formula & case & method & W 5d share of the orbital emptied by vertical ionization [%] & Cl 3p share of the orbital emptied by vertical ionization [%] & share of the orbital emptied by vertical ionization that lies outside the free atoms' occupied shells [%] & root-mean-square radius of the orbital emptied by vertical ionization [Å] \\
\hline
gaseous WCl & name: tungsten monochloride & ωB97M-V//ωB97X-D3(BJ) & 79 & 17 & 4 & 1.5 \\